Simulation summary

With LDA, we obtain for La5Zn3 in P63/mcm a density of states within about 0.4 eV of the Fermi level of 1.391 states/eV per atom.
With Stillinger-Weber (force field), we obtain for ordered Cd$_{0.375}$Hg$_{0.125}$Zn$_{0.5}$Te in R3m (remark: without LO-TO splitting) a highest zone-center phonon frequency of 268 cm-1.
With r2SCAN, we obtain for YFeIrSi$_2$ in I$\bar{4}$m2 (+1% biaxial strain parallel to (001)) a volume of 15.9 Å³/atom.
Calculations on TiMo$_3$S$_6$Te$_2$ in P3m1 with r2SCAN+D3(BJ) yield a density of states within about 0.4 eV of the Fermi level of 0.216 states/eV per atom.
Calculations on ordered Hf$_{0.75}$Ti$_{0.25}$Se$_{1.25}$Te$_{0.75}$ in P3m1 with rev-vdW-DF2 yield a volume of 25.9 Å³/atom.
Calculations on Li$_2$GeCl$_4$ in I4/mmm with r2SCAN+rVV10 yield a mean electron effective mass of 0.23 m_e.
Calculations on ordered Sn$_2$PbS$_{1.5}$Te$_{1.5}$ in Pm with HSE06 yield a computed smallest direct gap of 0.319 eV.
Calculations on BaCuBiS3 in P21/m with r2SCAN yield a density of 5.533 g/cm³, a mean distance to the nearest neighbour of 2.647 Å, a lattice constant a of 8.712 Å, a lattice constant b of 4.056 Å, a lattice constant c of 8.876 Å and a β of the conventional cell of 104.4 °.
With revTPSS, we obtain for HgZr$_2$Mo in P4/mmm a volume of 19.7 Å³/atom.
Calculations on Mn2Ni3Ge in P63/mmc with PBEsol yield a lowest optical phonon at the zone centre (negative if imaginary) of 59.85 cm⁻¹.
With HSE06, we obtain for PtC$_2$O$_4$ in P2$_1$/c an onset of strong absorption (10 per μm) of 3.008 eV, a reflectance at 589 nm of 13.11 %, a refractive index at 589 nm of 2.135, an extinction coefficient at 589 nm of 0.000, a refractive index at 193 nm of 2.693 and an extinction coefficient at 193 nm of 0.991.
Calculations on MgZn3Se3Te in Amm2 with r2SCAN yield a formation energy of -0.92 eV/atom.